Calculated properties

Calculations on Pd4Te5S3 in R3 with MACE-MPA-0 (machine-learned potential) yield an atomic volume of 22.2 Å3/atom.
Calculations on a neutral N vacancy (next to 3 Nb and 3 V) in Nb2V2CN3 in Imm2 (32-atom cell, from the pure elements) with SevenNet-0 (machine-learned potential) yield an energy of formation of 2.16 eV.
Calculations on La3ZnO4 in P-43m with PBEsol (remark: doubtful) yield a N(E) within ~0.4 eV of EF of 0.497 states/eV per atom.
Calculations on Sc3InN4 in R-3m with PBE0 yield a calculated band-gap energy of 2.42 eV.
Calculations on Al2PAs in R3m with MS2 yield a calculated largest spacing between adjacent energy levels near the Fermi level of 1.741 eV and a calculated highest occupied to lowest unoccupied eigenvalue gap of 1.741 eV.
Calculations on SnSiO4 in Pmmm with rigid-ion Morse (force field) yield a frequency of the highest optical mode at Γ in the computed cell of 988.7 cm⁻¹.
As measured, Mg (P63/mmc) has a band gap of 0 eV (hex, a metal, no gap). With AM05, we obtain for hcp Mg in P63/mmc a calculated band-gap energy of 0.00 eV.
Calculations on Zr substituting for Hf in HfMoN2 in P-6m2 (25% Zr) with r²SCAN yield an a of 2.952 angstrom, a lattice parameter c of 5.814 angstrom, a ⟨d⟩ from the doped site to its 6 NNs of 2.333 angstrom and a change in cell volume per atom of 0.581 %.
With PBEsol, we obtain for Mg2SiGeN4 in Pc an average bond length from Ge to its 4 closest atoms of 1.864 angstrom and an average bond length from Si to its 4 closest atoms of 1.756 angstrom.
With r²SCAN, we obtain for Ba2S3 in I4_1md a formation energy of -1.94 eV per atom.
Calculations on GeSn2N4(010) in P2_1/m (thickness t = 8.3 Å) with RPBE (remark: doubtful: it includes the strain energy of another functional's geometry) yield a surface energy γ of 1.27 J m⁻².
Calculations on a neutral Se-on-W antisite (site 2 of 2) in TaW3Se8 in P-6m2 (36-atom cell) with PBE+D3(BJ) yield a N(E) within ~0.4 eV of EF of 0.296 states/eV per atom.
With PET-OMAD-S (machine-learned potential), we obtain for a neutral tellurium vacancy defect (VTe) in Mg4Se3Te in P3m1 (32-atom supercell, elemental reference states) an energy of formation of 2.85 eV.
With PBEsol, we obtain for the (100) surface of ZrVNi4 in C2/m (11.7 Å film) a work function of 4.82 eV.
With rev-vdW-DF2, we obtain for a neutral zirconium vacancy defect (VZr) in ZrTa4C5 in R-3m (40-atom supercell, elemental reference states) (remark: doubtful: it includes the strain energy of another functional's geometry) an energy of formation of 6.28 eV.
Calculations on the (010) surface of Al3GaP4 in Cm (9.6 Å film) with PBE yield an ionization potential (IP) of 5.72 eV.
With r²SCAN, we obtain for a neutral B interstitial in TaB in Cmcm (28-atom cell) a N(E) within ~0.4 eV of EF of 0.217 states/eV per atom.
Measurements on SiO2 (P3121) find a band gap of 9.0 eV (quartz, approximate). With HSE06@PBE, we obtain for SiO2 in P3_121 a calculated largest spacing between adjacent energy levels near the Fermi level of 7.878 eV and a calculated highest occupied to lowest unoccupied eigenvalue gap of 7.878 eV.
Measurements on bulk BN (phase not stated) find a band gap of 6.4 eV (300 K, indirect). With non-SCC DFTB+LJ (tight binding), we obtain for w-BN(10-10) (thickness t = 4.4 Å) a calculated band-gap energy of 3.80 eV.
With optB88-vdW, we obtain for Cu2SnBi in P-6m2 a single-crystal elastic constant C33 of 117.7 GPa, a single-crystal elastic constant C44 of 33.96 GPa, a Poisson's ratio from the Hill-averaged bulk and shear moduli of 0.348, a polycrystalline longitudinal sound velocity of 3.374 km/s, an aggregate shear-wave velocity VS of 1.628 km/s and a ΘD (elastic) of 196.7 K.
Calculations on MgZn2CdO4 in Pm with PBEsol+D3 yield a directionally averaged hole effective mass (harmonic mean) of 0.544 m_0.
Calculations on PdCo5NiAgIn4 in Pmm2 with LDA (remark: doubtful: it includes the strain energy of another functional's geometry) yield a formation energy of 0.27 eV per atom.
With PBE, we obtain for Cu7Au2Zn3 in P321 a N(E) within ~0.4 eV of EF of 0.293 states/eV per atom and an enthalpy of mixing ΔH_mix from the P-6m2 end members Cu3Zn and Au3Zn of -14.17 meV per atom.
With PBEsol, we obtain for Fe2P-type Pt2Ge in P-62m a formation energy of -0.38 eV per atom.
Calculations on TaNbCP(11-20) in P-6m2 (thickness t = 4.0 Å) with PBEsol yield a work function of 4.67 eV.
Calculations on SnSi2CGe2 in Imm2 with PBE (remark: doubtful: it includes the strain energy of another functional's geometry) yield a formation energy of 0.38 eV per atom.
With PBEsol, we obtain for the (110) surface of CuScSe2 in I-42d (4.0 Å film) a surface energy γ of 0.26 J m⁻².
With PET-MAD-S 1.6 (machine-learned potential), we obtain for MgCd3O4 in Pm-3m an atomic volume of 12.3 Å3/atom.
With r²SCAN, we obtain for BiSbSTe2 in Cm an electron effective mass m* of 0.17 m_0.
Calculations on TiNbSi4(010) in Amm2 (thickness t = 5.3 Å) with PBE yield a work function of 4.65 eV.
With WC, we obtain for GeSiO4 in Cmmm (remark: doubtful: it includes the strain energy of another functional's geometry) a formation energy of -2.13 eV per atom.
With PBEsol, we obtain for a (001) film of Ta2NbGe4Si2 (about 13 Å thick (on the ordered crystal's own axes), with V for the outermost Ge) a ⟨dNN⟩ of 2.587 angstrom, a distance between the outermost atomic planes of 11.25 angstrom and a substituent–host NN distance in the slab of 2.561 angstrom.